Simulation summary

r²SCAN with HSE06's shift gives non-crystalline Al19.6Hf18.1O55.4N6.8 (remark: a learned potential made the glass) a calculated Tauc optical gap of 4.753 eV and a refractive index n at λ = 633 nm of 1.957. HSE06 predicts that interstitial Ag in amorphous SrTiO3 (mean over sites) (remark: this method failed its lab check; a learned potential made the glass; only 3 of 6 sites gave a value) has an effective U for charge state +1 of 3.02 eV and an effective U for charge state 0 of -0.11 eV. r²SCAN+rVV10 predicts that amorphous B37Si32Y31 oxynitride with 50% N (remark: a learned potential made the glass) has a specific heat capacity in the harmonic approximation at 500 K of 0.754 J/(g K) and a specific heat capacity in the harmonic approximation at 600 K of 0.802 J/(g K). r²SCAN+rVV10 gives non-crystalline Si:H (65 at.% Si and 35 at.% H, 1.953 g/cc) (remark: a learned potential made the glass; the alloy has partly unmixed) a specific heat capacity in the harmonic approximation at 500 K of 1.05 J/(g K) and a specific heat capacity in the harmonic approximation at 600 K of 1.11 J/(g K). r2SCAN predicts that non-crystalline In14.6Zn14.2Ge11.7O59.5 (remark: a learned potential made the glass) has an ε(0) of 13.151. HSE06 gives Al substituting for Ti in non-crystalline TiO2 (remark: this method failed its lab check; a learned potential made the glass) a σ[ε(0/-1)] over sites, level referenced to the VBM of 0.19 eV. r2SCAN gives non-crystalline In26.7Ge6.6Al5.4O61.3 (remark: a learned potential made the glass) an ε(0) of 13.791. r²SCAN+rVV10 gives non-crystalline germanium-antimony-selenium-sulfur (18 at.% Ge, 45 at.% Sb, 6 at.% Se and 31 at.% S) (remark: a learned potential made the glass; this method failed its lab check; its conductivities tend to be low) an Allen-Feldman thermal conductivity at 100 K of 0.142 W m⁻¹ K⁻¹, an Allen-Feldman thermal conductivity at 150 K of 0.151 W m⁻¹ K⁻¹, an Allen-Feldman thermal conductivity at 200 K of 0.155 W m⁻¹ K⁻¹, an Allen-Feldman thermal conductivity at 250 K of 0.157 W m⁻¹ K⁻¹, an Allen-Feldman thermal conductivity at 400 K of 0.160 W m⁻¹ K⁻¹ and an Allen-Feldman thermal conductivity at 500 K of 0.160 W m⁻¹ K⁻¹. r²SCAN+rVV10 gives amorphous Si72H28 at 2.260 g/cm³ (remark: a learned potential made the glass) a specific heat capacity in the harmonic approximation at 500 K of 0.986 J/(g K) and a specific heat capacity in the harmonic approximation at 600 K of 1.03 J/(g K). r²SCAN+rVV10 predicts that non-crystalline Zr20Hf14Ba3O47.3N15.8 (remark: a learned potential made the glass) has an amorphous limit of thermal conductivity (Cahill–Pohl) at 300 K of 0.92 W m⁻¹ K⁻¹, a Cahill minimum lattice thermal conductivity κ_min at high temperature of 1.0 W m⁻¹ K⁻¹, a longitudinal sound velocity vl of 5.18 km s⁻¹ and a transverse speed of sound of 2.65 km s⁻¹. r²SCAN with HSE06's shift predicts that non-crystalline Hf15.7Si9.3Zr8.3O66.7 (remark: a learned potential made the glass) has a calculated Tauc optical gap of 5.519 eV and a refractive index n at λ = 633 nm of 1.934. r²SCAN+rVV10 gives amorphous Ta48Hf40Si12 oxide (remark: a learned potential made the glass) a specific heat capacity in the harmonic approximation at 500 K of 0.357 J/(g K) and a specific heat capacity in the harmonic approximation at 600 K of 0.371 J/(g K). r²SCAN+rVV10 predicts that non-crystalline germanium-tellurium-selenium (15 at.% Ge, 50 at.% Te and 35 at.% Se) (remark: a learned potential made the glass) has a specific heat capacity in the harmonic approximation at 100 K of 0.186 J/(g K), a specific heat capacity in the harmonic approximation at 150 K of 0.212 J/(g K), a specific heat capacity in the harmonic approximation at 200 K of 0.224 J/(g K), a specific heat capacity in the harmonic approximation at 250 K of 0.231 J/(g K), a specific heat capacity in the harmonic approximation at 300 K of 0.234 J/(g K) and a specific heat capacity in the harmonic approximation at 400 K of 0.238 J/(g K). r2SCAN predicts that non-crystalline Sn20.5Ga11.6Ge3.2O64.7 (remark: a learned potential made the glass) has an ε(0) of 13.200. HSE06 gives Nb on Hf's site in amorphous La2Hf2O7 (mean over sites) (remark: this method missed its lab check; a learned potential made the glass) a vertical charge transition level above the VBM, charge +1 to 0 of 5.00 eV, a +1 → 0 charge transition level below the conduction band bottom, atoms fixed in the relaxed structure of charge state +1 of 0.32 eV, a vertical charge transition level above the VBM, charge 0 to +1 of 2.71 eV, a 0 → +1 charge transition level below the conduction band bottom, atoms fixed in the relaxed structure of charge state 0 of 2.62 eV, a vertical charge transition level above the VBM, charge -1 to 0 of 3.24 eV and a -1 → 0 charge transition level below the conduction band bottom, atoms fixed in the relaxed structure of charge state -1 of 2.10 eV. r²SCAN+rVV10 predicts that non-crystalline antimony-selenium-sulfur (11 at.% Sb, 82 at.% Se and 7 at.% S) (remark: a learned potential made the glass) has a specific heat capacity in the harmonic approximation at 500 K of 0.305 J/(g K) and a specific heat capacity in the harmonic approximation at 600 K of 0.306 J/(g K). r²SCAN+rVV10 gives non-crystalline Ta15.7Si10.8Hf4.3O69.3 (remark: a learned potential made the glass; the cells have voids) a density d of 5.74 g cm⁻³. HSE06 predicts that Cl substituting for O in non-crystalline WO3 (remark: this method missed its lab check; a learned potential made the glass) has a std. dev. over sites, vertical level vs. VBM, 0 → +1 of 0.07 eV. r²SCAN+rVV10 gives non-crystalline germanium-antimony-tellurium (38.1 at.% Ge, 9.5 at.% Sb and 52.4 at.% Te) (remark: a learned potential made the glass; this method failed its lab check; its conductivities tend to be low) an Allen-Feldman thermal conductivity at 600 K of 0.171 W m⁻¹ K⁻¹. r²SCAN+rVV10 gives amorphous Ge34Sb31Te35 (remark: a learned potential made the glass) a specific heat capacity in the harmonic approximation at 100 K of 0.181 J/(g K), a specific heat capacity in the harmonic approximation at 150 K of 0.206 J/(g K), a specific heat capacity in the harmonic approximation at 200 K of 0.217 J/(g K), a specific heat capacity in the harmonic approximation at 250 K of 0.222 J/(g K), a specific heat capacity in the harmonic approximation at 300 K of 0.225 J/(g K) and a specific heat capacity in the harmonic approximation at 400 K of 0.229 J/(g K). r²SCAN+rVV10 gives non-crystalline Sn24.9Ga10.2O65 (remark: a learned potential made the glass) an amorphous limit of thermal conductivity (Cahill–Pohl) at 300 K of 0.99 W m⁻¹ K⁻¹, a Cahill minimum lattice thermal conductivity κ_min at high temperature of 1.1 W m⁻¹ K⁻¹, a longitudinal sound velocity vl of 5.46 km s⁻¹ and a transverse speed of sound of 2.77 km s⁻¹. r2SCAN gives non-crystalline Zr18.4Ta12.8O68.8 (remark: a learned potential made the glass) an ε(0) of 20.847. r²SCAN+rVV10 predicts that non-crystalline Si18.5La12.3B5.4O63.7 (remark: a learned potential made the glass) has a volumetric mass density of 3.999 g cm⁻³, an elastic modulus of 67.406 GPa, an avg. CN of cations of 4.973, a mean nearest-neighbour bond distance of 2.047 Å and a ΔEf of -3.212 eV atom⁻¹. r2SCAN predicts that non-crystalline Si20.1Mg11.3Sc8.9O49.6N10.2 (remark: a learned potential made the glass) has a formation energy E_f of -2.728 eV atom⁻¹. r²SCAN+rVV10 predicts that non-crystalline germanium-selenium-sulfur (36 at.% Ge, 14 at.% Se and 50 at.% S) (remark: a learned potential made the glass) has a density d of 3.24 g cm⁻³. r²SCAN+rVV10 gives amorphous Al57Si33Y10 oxide (remark: a learned potential made the glass; this method failed its lab check; its conductivities tend to be low) an Allen-Feldman thermal conductivity at 100 K of 0.484 W m⁻¹ K⁻¹, an Allen-Feldman thermal conductivity at 150 K of 0.714 W m⁻¹ K⁻¹, an Allen-Feldman thermal conductivity at 200 K of 0.882 W m⁻¹ K⁻¹, an Allen-Feldman thermal conductivity at 250 K of 1.00 W m⁻¹ K⁻¹, an Allen-Feldman thermal conductivity at 400 K of 1.21 W m⁻¹ K⁻¹ and an Allen-Feldman thermal conductivity at 500 K of 1.28 W m⁻¹ K⁻¹. r²SCAN+rVV10 predicts that amorphous Zn75Hf25 oxide (remark: a learned potential made the glass; this method failed its lab check; its conductivities tend to be low) has an Allen-Feldman thermal conductivity at 100 K of 0.439 W m⁻¹ K⁻¹, an Allen-Feldman thermal conductivity at 150 K of 0.574 W m⁻¹ K⁻¹, an Allen-Feldman thermal conductivity at 200 K of 0.669 W m⁻¹ K⁻¹, an Allen-Feldman thermal conductivity at 250 K of 0.735 W m⁻¹ K⁻¹, an Allen-Feldman thermal conductivity at 400 K of 0.836 W m⁻¹ K⁻¹ and an Allen-Feldman thermal conductivity at 500 K of 0.866 W m⁻¹ K⁻¹. r²SCAN+rVV10 gives amorphous Hf40La25Ta23Sr12 oxide (remark: a learned potential made the glass) an electronic dielectric constant of 4.11 and a static permittivity εs of 20.5. r²SCAN with HSE06's shift predicts that non-crystalline Y16.6Hf7.8Si7.4La5.2O63 (remark: a learned potential made the glass) has a calculated Tauc optical gap of 5.728 eV and a refractive index n at λ = 633 nm of 1.924. r²SCAN+rVV10 gives non-crystalline germanium-arsenic-selenium (6 at.% Ge, 19 at.% As and 75 at.% Se) (remark: a learned potential made the glass; this method failed its lab check; its conductivities tend to be low) an Allen-Feldman thermal conductivity at 100 K of 0.130 W m⁻¹ K⁻¹, an Allen-Feldman thermal conductivity at 150 K of 0.138 W m⁻¹ K⁻¹, an Allen-Feldman thermal conductivity at 200 K of 0.141 W m⁻¹ K⁻¹, an Allen-Feldman thermal conductivity at 250 K of 0.142 W m⁻¹ K⁻¹, an Allen-Feldman thermal conductivity at 400 K of 0.144 W m⁻¹ K⁻¹ and an Allen-Feldman thermal conductivity at 500 K of 0.145 W m⁻¹ K⁻¹. r²SCAN+rVV10 predicts that non-crystalline Ga17.7Ge9.5W6.8O66 (remark: a learned potential made the glass; the cells have voids) has an average Born effective charge of Ga of 3.04 e, an average Born effective charge of Ge of 3.40 e, an average Born effective charge of O of -1.77 e and an average Born effective charge of W of 4.58 e. r²SCAN+rVV10 gives non-crystalline Al32.6Zr8.7O44.1N14.7 (remark: a learned potential made the glass; this method failed its lab check; its conductivities tend to be low) an Allen-Feldman thermal conductivity at 600 K of 1.56 W m⁻¹ K⁻¹.